Crystal & Method & Remark & per-path rate constant for interlayer hopping down the step at 25 °C [s⁻¹] & per-path rate constant for interlayer hopping down the step at 100 °C [s⁻¹] & per-path rate constant for interlayer hopping down the step at 250 °C [s⁻¹] & per-path rate constant for interlayer hopping down the step at 400 °C [s⁻¹] \\
\hline
a single Al adatom at a close-packed step of Cu(100) & transition-state theory on PBEsol with r²SCAN+rVV10's prefactor & the same calculation in r2SCAN+rVV10 missed its lab check on barriers & 0.78 & 310 & 290000 & 1.3e+07 \\